According to r²SCAN+rVV10, BiSbS3 (No. 62) has a hole mass (along b) of 1.9 m_e, a hole mass (along a) of 2.0 m_e and a hole mass (along c) of 2.5 m_e.
At the r²SCAN level, LiRhZrO4 (No. 74) shows a hole mass (along a) of 1.4 m_e, a hole mass (along c) of 1.7 m_e and a hole mass (along b) of 3.6 m_e.
At the r²SCAN+rVV10 level, stannous hydroxychloride (No. 12) shows a hole mass (along a) of 0.53 m_e, a hole mass (normal to the ab plane) of 3.1 m_e and a hole mass (along b) of 5.5 m_e.
According to r²SCAN+rVV10, LaAtCl2 (No. 11) has a hole mass (along a) of 0.64 m_e and a hole mass (along b) of 2.3 m_e.